When monoclinic In₄GaBP₆ (space group Cm, monoclinic) is calculated with DFT-PBEsol (remark: doubtful: the gap is so narrow that the bands may be inverted), the electron effective mass is 0.50 m_e.

We ran rSCAN on tetragonal Pb₂Ca₂SbBiS (space group I4mm, tetragonal) and found that its electron effective mass is 0.26 m_e.

When tetragonal CdAg₂SiTe₄ (space group I4̄2m, tetragonal) is calculated with DFT-PBEsol (remark: doubtful: the gap is so narrow that the bands may be inverted), the electron effective mass is 0.04 m_e.

We ran MVS on Ti2SeS5 (space group Pm) and found that its electron effective mass is 0.80 m_e.

When tetragonal ZnLiFrPo₂ (space group I4̄m2, tetragonal) is calculated with r2SCAN+D3(BJ)-ATM, the electron effective mass is 0.11 m_e.

We ran r2SCAN+D3(BJ) on triclinic H₃CdSI₃ (space group P1, triclinic) and found that its electron effective mass is 0.29 m_e.

We ran rev-vdW-DF2 on a sheet of GeI2 (space group P63mc) (1 layer) and found that its electron effective mass is 0.25 m_e.

We ran hybrid DFT (HSE06) on In3GaTeSeS2 (space group Pm) (remark: doubtful) and found that its electron effective mass is 0.36 m_e.

When SnPtO4 (space group C2/m) is calculated with sX-LDA, the electron effective mass is 0.87 m_e.

We ran r2SCAN+D3(BJ) on monoclinic PtHf₂S₂TeSe₃ (space group Cm, monoclinic) and found that its electron effective mass is 0.95 m_e.

When Li2InGaS4 (space group I-4) is calculated with DFT-PBEsol, the electron effective mass is 0.31 m_e.

When Ba2CN2Br2 (space group C2/m) is calculated with DFT (r2SCAN), the electron effective mass is 0.44 m_e.

We ran r2SCAN+D3(BJ) on monoclinic Pt₂ZrS₂Se₄ (space group Cm, monoclinic) and found that its electron effective mass is 0.43 m_e.

We ran DFT-PBEsol on Ga2Al3PAs4 (space group Imm2) (remark: doubtful: it relaxed to a cell whose proportions differ from the given one's by over 8%) and found that its electron effective mass is 0.13 m_e.

When an ultrathin sheet of monoclinic ordered Zr₀.₅Ti₀.₅S₂ (space group P2/m, monoclinic) (number of layers: 1) is calculated with BEEF-vdW (remark: doubtful), the electron effective mass is 0.53 m_e.

When an ultrathin sheet of orthorhombic WSSe (space group Pnnm, orthorhombic) (3L) is calculated with r2SCAN+D3(BJ) (remark: doubtful), the electron effective mass is 0.56 m_e.

We ran DFT (r2SCAN) on Rb3Li3Zn2CdS6 (space group F222) and found that its electron effective mass is 0.28 m_e.

When orthorhombic SnTiZr₂O₈ (space group Pmma, orthorhombic) is calculated with DFT (r2SCAN), the electron effective mass is 1.09 m_e.

We ran DFT-PBEsol on trigonal Ta₂Sr₅Sb₂O₁₅ (space group P3m1, trigonal) and found that its electron effective mass is 0.57 m_e.

When monoclinic Al₃InP₃As (space group Pm, monoclinic) is calculated with DFT (r2SCAN), the electron effective mass is 0.40 m_e.

We ran rVV10 on a sheet of Sn2InSbTe5 (space group Cmc21) (2 layers) and found that its electron effective mass is 0.21 m_e.

We ran DFT-PBEsol on monoclinic Sr₂Ca₂Mg₂P₂BiSb (space group Cm, monoclinic) and found that its electron effective mass is 0.29 m_e.

When triclinic Al₂GaLaO₆ (space group P1̄, triclinic) is calculated with rMS-RPBEl, the electron effective mass is 0.45 m_e.

We ran MS-B86bl on CdHg2S3 (space group Imm2) (remark: doubtful: the gap is so narrow that the bands may be inverted) and found that its electron effective mass is 0.03 m_e.